Computed values

non-crystalline InGaZnO₄ formed by cooling at 270 kelvin per picosecond, nearest metal to an H on metal at interstitial H (charge -1) | r²SCAN ΔSCF (remark: not checked against measurements; a learned potential made the glass; without the cell's charged background, about 0.2 eV higher per unit of positive charge; some sites include a lasting rearrangement of the glass; most sites probably have a lower form) | Ga 2p XPS binding-energy shift from the element's average in the defect-free film (mean over 12 Ga-occupied sites): -0.29 eV | lowest Ga 2p chemical shift from the mean gallium binding energy in the defect-free film (12 sites where the atom is gallium): -0.61 eV | ΔBE(Ga 2p) relative to the Ga mean in the defect-free film (max of 12 Ga sites): 0.16 eV | Ga 2p XPS binding energy shift from the gallium average of the defect-free film, mean of the 5 sites coordinated to 3 O and 1 H: -0.26 eV | Ga 2p XPS binding energy shift from the gallium average of the defect-free film, mean of the 7 sites coordinated to 4 O and 1 H: -0.32 eV | In 3d XPS binding-energy shift from the element's average in the defect-free film (mean over 6 In-occupied sites): -0.05 eV